When Y6GeAs2S3 [C2/m] is calculated with r2SCAN, the reflectance at a wavelength of 450 nm is 28 %, the reflectance at a wavelength of 550 nm is 26 %, the reflectance at a wavelength of 633 nm is 27 % and the reflectance at a wavelength of 650 nm is 27 %. When Sc4RhPdCu2 [No. 166] is calculated with r2SCAN, the Sc 3d projected DOS at the Fermi level (states/eV per Sc atom) is 0.65, the Rh 4d projected DOS at the Fermi level (states/eV per Rh atom) is 0.21, the Pd 4d projected DOS at the Fermi level (states/eV per Pd atom) is 0.15 and the Cu 3d projected DOS at the Fermi level (states/eV per Cu atom) is 0.11. We ran r2SCAN on Cu6AuGe [No. 187] and found that its average Bader charge of Cu is 0.12 e, its average Bader charge of Au is -0.60 e and its average Bader charge of Ge is -0.09 e. We ran r2SCAN on La2Cu3Au [No. 69] and found that its C_abs/V of a small sphere in water (400–700 nm) is 28 μm²/μm³ and its C_abs/V of a small sphere in water (700–1350 nm) is 3.3 μm²/μm³.